## CuNa₂F₄ (No. 14), (010) surface, 9.2 Å film
r²SCAN results
electron affinity: 3.81 eV

## SrNi2As2O8 (R-3), neutral O vacancy (4-fold site), 52-atom cell, from the pure elements
r2SCAN+rVV10 results
remark: doubtful: it includes the strain energy of another functional's geometry
formation energy: 2.19 eV

## Zn₄Pd₅Zr (No. 123), indium-for-zinc substitution (In(Zn)) (site 2 of 2), 1 in 16
GGA-PBEsol results
substitution energy: 0.38 eV

## KIBr₂ (No. 166), (112̄0) surface, 7.9 Å film
PBEsol+D3(BJ) results
electron affinity: 3.92 eV